{"formula": "gaseous RhCl(OH)⁻", "case": "triplet, anion of: chloro(hydroxo)rhodium", "xc": "B2GP-PLYP-D3(BJ)//ωB97X-D3(BJ)", "remark": "the singlet is spin-contaminated, so the true gap is probably about twice this", "electronic energy of the singlet state with respect to the triplet state [eV]": 0.40}
{"formula": "(100) 180° domain wall in orthorhombic Pca21 HfO₂", "case": "with the tetragonal pattern kept and the polar layers in register, strained across the polar axis by 0% along a and +1.5% along b", "xc": "HSE06 on r²SCAN+rVV10 geometries", "remark": "not checked against measurements", "domain-wall energy [mJ/m²]": 185.9, "barrier for the whole wall to move one step, with oxygen staying in its cation tetrahedron [mJ/m²]": 127.1}
{"formula": "tetragonal LaRu₂Si₂", "sg": "I4/mmm, #139", "case": "r2SCAN structure", "xc": "r²SCAN + SOC + Boltzmann transport with a constant relaxation time", "remark": "the same calculation in r2SCAN missed its lab check on Hall coefficients for a constant mean free path; so anisotropic that a polycrystal's value can lie far from the mean", "initial slope dρ_H/dB of the ordinary Hall resistivity for B ∥ a at 295 K (negative if electron-like) [×10⁻¹⁰ m³/C]": 3.91, "normal Hall coefficient at 295 K in a weak magnetic field parallel to c (negative for n-type conduction) [×10⁻¹⁰ m³/C]": 5.59, "ordinary Hall effect (OHE) coefficient averaged over orientations at 295 K (weak field, negative for electrons) [×10⁻¹⁰ m³/C]": 4.47}
{"formula": "electron-impact dissociative attachment of GaF₃ gas forming GaF₂ and F⁻", "xc": "PBE0-D3(BJ)//ωB97X-D3(BJ)", "remark": "not checked against measurements", "thermochemical threshold at 0 K [eV]": 1.73}
{"formula": "the gas-phase dissociative ionization e⁻ + CuCl(C2Me2) → CuCl + MeC≡CMe⁺ + 2 e⁻", "case": "C2Me2: 2-butyne", "xc": "PBE0-D3(BJ)//ωB97X-D3(BJ)", "remark": "not checked against measurements", "thermochemical threshold at 0 K [eV]": 10.93}
{"formula": "H₂Se on Ru(0001) bearing a (2×2) quarter layer of O at hcp sites", "case": "coverage 0.99 per nm², intact", "xc": "rev-vdW-DF2", "remark": "not checked against measurements; at best metastable, as a reacted form is lower in r2SCAN+rVV10", "E_ads (negative for stable adsorption) [eV]": -1.32}
{"formula": "aqueous cleavage of the Si-Cl bond of Si(OSiH3)(OH)2-Cl (a cluster model of SiO2 with leftover Cl) by acid hydrolysis with H3O⁺", "case": "3 further explicit waters, etchant at 1 mol/L, associative path", "xc": "r²SCAN-D4/SMD//B3LYP-D4", "remark": "this method missed its lab check; probably too high, as the hydronium must stay beside the bond", "free energy of the pre-reaction complex with respect to the isolated reactants at 25 °C [kJ mol⁻¹]": 26.0, "activation free energy from the separated reactants to the first transition state (Si–O bond formation) at 25 °C [kJ mol⁻¹]": 60.8, "ΔGIM relative to the sum of the isolated reactants (adduct intermediate, T = 25 °C) [kJ mol⁻¹]": 55.7, "G_rel of transition state 2 (H transfer and Si–Cl bond rupture, 25 °C, zero at the isolated reactants) [kJ mol⁻¹]": 53.8, "free energy of the product complex with respect to the isolated reactants at 25 °C [kJ mol⁻¹]": 21.6}
{"formula": "DyAlO₃ (ilmenite type)", "case": "stress-free, space group R-3", "xc": "r²SCAN+rVV10", "remark": "not checked against measurements; the ilmenite-type cell's phonons weren't tested", "smallest lattice constant [Å]": 5.190, "middle lattice parameter [Å]": 5.190, "longest cell parameter [Å]": 14.348, "volume per f.u. [Å^3]": 55.79, "largest displacement magnitude u_max from ideal positions [Å]": 0.10}
{"formula": "m-phase HfO₂ (P21/c) with a tin content of 6.25% of all cations", "case": "stress-free, one quasi-random Hf30Sn2O64 cell", "xc": "r²SCAN+rVV10", "Sn effective coordination number": 6.5, "average bond distance of Sn to its bonded neighbors [Å]": 2.111, "Hf effective coordination number": 6.7, "average bond distance of Hf to its bonded neighbors [Å]": 2.126, "O effective coordination number": 3.4, "average bond distance of O to its bonded neighbors [Å]": 2.126}
{"formula": "the aqueous cleavage of the B-O bond of B(OH)2-OSi(OH)3 (a cluster model of borosilicate glass) by H2SO4", "case": "3 further explicit waters, etchant at 1 mol/L, its parts already together, associative path", "xc": "PBE0-D3(BJ)/SMD//B3LYP-D4", "remark": "this method missed its lab check", "ΔG‡(25 °C, largest rise from reactants or any earlier minimum) [kJ mol⁻¹]": 60.9, "log10 of the Eyring rate constant per bond (s⁻¹) at 25 °C and 1 M preassociated etchant": 2.1}
{"formula": "pristine Ir(111)", "case": "reaction SiMe3(NMe2) → C5H14NSi* + H* (by C-H scission; SiMe3(NMe2) = (dimethylamino)trimethylsilane), 1.02 nm² cell", "xc": "r²SCAN+rVV10", "remark": "not checked against measurements", "reaction energy before product desorption, relative to the separated reactants, with the surface annealed [eV]": -1.91}
{"formula": "entrance-channel complex of the gas-phase In(CH₃)₃ + H → In(CH₂)(CH₃)₂ + H₂ abstraction", "case": "doublet", "xc": "PW6B95-D3(BJ)//ωB97X-D3(BJ)", "remark": "not checked against measurements", "enthalpy at 298 K with respect to the infinitely separated reactants [kJ mol⁻¹]": -50.1}